Compound  Symmetry  System  Theory  Remark  Result
tetragonal LuOI  P4/nmm, #129  positive charge carriers (holes)  HSE06 + spin-orbit coupling  -  peak relaxation-time-normalized power factor at 300 K 47 ×10¹⁰ W/(m K² s); peak relaxation-time-normalized power factor at 600 K 93 ×10¹⁰ W/(m K² s); peak relaxation-time-normalized power factor at 900 K 130 ×10¹⁰ W/(m K² s)
tetragonal ordered CdSe0.5S0.5  I-42d, #122  positive charge carriers (holes)  r²SCAN + spin-orbit coupling  -  maximum PF/τ at 300 K with a Seebeck coefficient of at least 100 μV/K in magnitude 8.7 ×10¹⁰ W/(m K² s)
InBF4  Pnma  holes  r²SCAN + spin-orbit coupling  The holes are so heavy that they may hop rather than move in bands, which the calculation assumes  peak relaxation-time-normalized power factor at 300 K 17 ×10¹⁰ W/(m K² s); peak relaxation-time-normalized power factor at 600 K 26 ×10¹⁰ W/(m K² s); peak relaxation-time-normalized power factor at 900 K 29 ×10¹⁰ W/(m K² s)
tetragonal HfSrO3  -  positive charge carriers (holes)  HSE06 + spin-orbit coupling  -  peak relaxation-time-normalized power factor at 300 K 34 ×10¹⁰ W/(m K² s); peak relaxation-time-normalized power factor at 600 K 60 ×10¹⁰ W/(m K² s); peak relaxation-time-normalized power factor at 900 K 74 ×10¹⁰ W/(m K² s)
monoclinic AlGaO3  -  conduction electrons  r²SCAN + spin-orbit coupling  -  peak relaxation-time-normalized power factor at 300 K 2.4 ×10¹⁰ W/(m K² s); peak relaxation-time-normalized power factor at 600 K 6.7 ×10¹⁰ W/(m K² s); peak relaxation-time-normalized power factor at 900 K 12 ×10¹⁰ W/(m K² s)
monoclinic holmium phosphide HoP5  P2_1/m, #11  conduction electrons  r²SCAN + spin-orbit coupling  The undoped crystal's own electrons and holes change the coefficient by 10 μV/K or more up to 10¹⁹ per cm³ at 600 K and up to 10¹⁹ at 900 K, and the second set's often at heavier doping and lower temperature too. Those values hang on the gap, and on giving electrons and holes the same relaxation time. r2SCAN usually makes a gap too narrow. In the DFT code and without spin-orbit coupling, HSE06 gives these bands a gap of 0.67 eV  peak relaxation-time-normalized power factor at 300 K 4.0 ×10¹⁰ W/(m K² s); peak relaxation-time-normalized power factor at 600 K 11 ×10¹⁰ W/(m K² s); peak relaxation-time-normalized power factor at 900 K 21 ×10¹⁰ W/(m K² s)
monoclinic strontium bismuth oxide SrBiO3  C2/m, #12  conduction electrons  r²SCAN + spin-orbit coupling  The undoped crystal's own electrons and holes change the coefficient by 10 μV/K or more up to 10¹⁸ per cm³ at 600 K and up to 10¹⁹ at 900 K, and the second set's often at heavier doping and lower temperature too. Those values hang on the gap, and on giving electrons and holes the same relaxation time. r2SCAN usually makes a gap too narrow. HSE06 gives these bands a gap of 0.97 eV  maximum PF/τ at 300 K with a Seebeck coefficient of at least 100 μV/K in magnitude 3.9 ×10¹⁰ W/(m K² s); maximum PF/τ at 600 K with a Seebeck coefficient of at least 100 μV/K in magnitude 15 ×10¹⁰ W/(m K² s); maximum PF/τ at 900 K with a Seebeck coefficient of at least 100 μV/K in magnitude 37 ×10¹⁰ W/(m K² s)
mullite-type PbAlO4B  -  positive charge carriers (holes)  HSE06 + spin-orbit coupling  -  peak relaxation-time-normalized power factor at 300 K 5.2 ×10¹⁰ W/(m K² s); peak relaxation-time-normalized power factor at 600 K 14 ×10¹⁰ W/(m K² s); peak relaxation-time-normalized power factor at 900 K 23 ×10¹⁰ W/(m K² s)